DFT results

[HSE06 + SOC] KCuS in Pnma, electrons: max. power factor/τ (T = 300 K) = 5.2 ×10¹⁰ W/(m K² s), max. power factor/τ (T = 600 K) = 17 ×10¹⁰ W/(m K² s), max. power factor/τ (T = 900 K) = 33 ×10¹⁰ W/(m K² s)